Q: What does GGA-PBE give for InAs (C2/m, no. 12) (in the unit cell of InSb)?
A: The N(E) within ~0.2 eV of EF is 0.681 states/eV per atom and the ⟨vF⟩ is 7.978 10⁵ m/s.